{"compound": "InAlO3", "space_group": "R3c", "system": "-0.5% biaxial strain in the (0001) plane", "method": "DD-r2SCANH", "calculated smallest direct gap [eV]": 5.440}
{"compound": "Sr2AlTaO6", "space_group": "P4/mmm", "system": "started as P4/mmm (form 2)", "method": "HLE17", "calculated smallest direct gap [eV]": 1.848}
{"compound": "Ba3Bi2As4", "space_group": "C2/c, monoclinic", "method": "LC-ωPBE", "calculated smallest direct gap [eV]": 5.580}
{"compound": "Al4PAsSb2", "space_group": "I-42m", "method": "HSE06 hybrid DFT", "calculated smallest direct gap [eV]": 1.639}
{"compound": "Sr3Ge2O7", "space_group": "I4/mmm", "system": "+3% uniaxial strain along [110]", "method": "HSE06 hybrid DFT", "calculated smallest direct gap [eV]": 3.638}
{"compound": "Sb7PS12", "space_group": "Pm, monoclinic", "method": "HSE06+D3", "calculated smallest direct gap [eV]": 1.593}
{"compound": "C10H8N2S2", "space_group": "P21/c, monoclinic", "system": "at p = 4 GPa", "method": "vdW-DF-cx", "calculated smallest direct gap [eV]": 2.573}
{"compound": "cubic ScPb2TaO6", "space_group": "Fm-3m, cubic", "method": "DD-r2SCANH", "calculated smallest direct gap [eV]": 4.309}
{"compound": "Na2Bi2O2SSe", "space_group": "P4mm, tetragonal", "method": "rev-vdW-DF2", "calculated smallest direct gap [eV]": 1.287}
{"compound": "Ba4PI5", "space_group": "Immm, orthorhombic", "method": "HSE06 hybrid DFT", "calculated smallest direct gap [eV]": 2.297}
{"compound": "CaS2C2O6Cl6", "space_group": "R-3, rhombohedral", "method": "HSE06+D3(BJ)", "calculated smallest direct gap [eV]": 6.400}
{"compound": "ordered AuAsSe0.5S0.5", "space_group": "Pc, monoclinic", "method": "TM", "calculated smallest direct gap [eV]": 0.746}